r²SCAN predicts that CaMg3 intermetallic (Fm-3m) has a computed energy band gap of 0.0 eV. HSE06 gives Hg4SiSe6 (Cc) a computed energy band gap of 0.8 eV. r²SCAN predicts that Ca4GeN4 (P2_1/c) has a K0 of 91 GPa. r2SCAN+rVV10 gives the calcium gadolinium ruthenium oxide Ca2GdRuO6 (C2/m) an electron effective mass of 0.86 m0. the study of a defect in HSE06 (with r2SCAN's lattice and size correction) gives the point defect V_S in Ga2GeS (I-42d) a donor level below the CBM (HSE06) of 1.03 eV, a HSE06 acceptor ionisation energy of the defect, measured from the top of the valence band of 1.10 eV and a HSE06 ionization energy of the deepest defect level, measured from the nearer band edge of 0.52 eV. r2SCAN+rVV10 gives the silver bismuth selenide Ag3BiSe3 (R3c) a density ρ of 7.57 g/cm^3, a signed distance to the hull of all other phases (positive above) of 45 meV/atom and an atomization energy per atom of 3.06 eV/atom. r²SCAN gives quadruple perovskite CeCu3Mn4O12 (110) a γ_surf of 1.3 J/m². HSE06 predicts that MgCd4S5 (P3m1) has a computed energy band gap of 2.3 eV. r2SCAN+rVV10 gives α'-Sr2SiO4 (Pnma) a magnetic moment of 0.0 Bohr magnetons per atom. r²SCAN predicts that the (221) surface of L12 MgAg3 (Pm-3m) has a WF of 4.1 eV. r2SCAN+rVV10 gives the calcium antimonide CaSb2 (C2/m) a magnetic moment of 0.0 Bohr magnetons per atom. r²SCAN predicts that the sodium samarium titanium oxide Na2Sm2Ti3O10 (I4/mmm) has an atomic volume of 12 Å3/atom. r²SCAN predicts that YZnAl intermetallic (P6_3/mmc) has a density ρ of 4.85 g/cm^3, a signed distance to the hull of all other phases (positive above) of 9 meV/atom, an atomization energy per atom of 3.57 eV/atom and an electronic DOS g(EF) of 0.56 per eV per atom. r²SCAN predicts that marcasite-type RuAs2 (Pnnm) has a magnetic moment of 0.0 Bohr magnetons per atom. r²SCAN predicts that Li2Ga2TeSe3 (11-1) (C2) has a γ_surf of 0.4 J/m². r²SCAN gives the silver magnesium indium sulfide AgMg2InS4 (Pmn2_1) a shear modulus of elasticity of 18 GPa and a Young's modulus E of 48 GPa. r²SCAN predicts that the (010) facet of mercury zinc oxide HgZn3O4 (Pm) has a γ_surf of 0.8 J/m². r²SCAN gives a neutral V vacancy in Sr3LaV3O10 (P4/mmm) (V-rich) a formation energy E_f of 3.5 eV. PBE0 gives the barium lanthanum palladium fluoride Ba3La8PdF32 (P1) a computed energy band gap of 4.7 eV. r2SCANh predicts that AsTe (Fm-3m) has a formation energy from the elements of 0.2 eV/atom. r2SCAN+rVV10 predicts that Nb5Se8 (C2/m) has an atomic volume of 21 Å3/atom. r²SCAN predicts that Nd6P4Te (Cmcm) (remark: 4f moments left out; the magnetic order is undecided) has a magnetic moment of 0.1 Bohr magnetons per atom. HSEsol predicts that Cs12Pb11SnBr24Cl12 (C2/m) has a computed energy band gap of 3.4 eV. r²SCAN gives the strontium magnesium oxide Sr3Mg2O5 (Immm) a formation energy from the elements of -2.7 eV/atom.